monoclinic SnRbCsBr2I4 (space group Cm, monoclinic) / PBE / average bond length from Cs to its 12 closest atoms 4.178 angstrom / average bond length from Rb to its 12 closest atoms 4.177 angstrom
monoclinic GeSiO4 (space group P2/c, monoclinic), (001) slab, 9.3 Å slab / RPBE / E_vac − E_CBM 4.1 eV
InAlO3 (space group Imma), N substituting for O (3-fold site), 8.33% N / HSE06@PBE / calculated largest gap near E_F 2.497 eV / calculated electronic gap between occupied and empty levels 2.497 eV / net spin magnetic moment per cell 1 μB / max. atomic spin moment m_s 0.281 μB
monoclinic AlGa2In2Sb5 (space group C2, monoclinic), substitutional lead on the gallium site (Pb_Ga) (site 2 of 2), 1-in-6 replacement / PBEsol / substitutional energy 1.0 eV
KO3Cl phase II (space group R3m), (11-20) surface, 11.4 Å film / SevenNet-0 (machine-learned potential) / surface energy γ 0.1 J/m2
Mg2CdO3 (space group P-3m1), (10-10) surface, 8.1 Å film / PBE+D3 / calculated bandgap energy 0.0 eV
tetragonal In2AgKSe4 (space group I-4, tetragonal) / WC (remark: doubtful: it includes the strain energy of another functional's geometry) / AgInSe2–KInSe2 mixing energy (I-42d endmembers as reference) 58.82 meV atom⁻¹
monoclinic Li12Cl9I2Br (space group C2/m, monoclinic) / PBE / average bond length from Br to its 6 closest atoms 2.723 angstrom / average bond length from I to its 6 closest atoms 2.866 angstrom
orthorhombic W2MoNbSe8 (space group Pmm2, orthorhombic) / LDA / volume per atom 20 A^3/atom
monoclinic Ga3TlGe4Te4 (space group Cm, monoclinic) / PBE+D3(BJ) / E_f -0.1 eV atom⁻¹
trigonal Zn2CdSe3 (space group P3m1, trigonal), (11-20) slab, 4.0 Å slab / LDA / E_vac − E_CBM 3.8 eV
monoclinic BaPCl (space group Cc, monoclinic) / PBEsol (remark: doubtful) / ε_s 12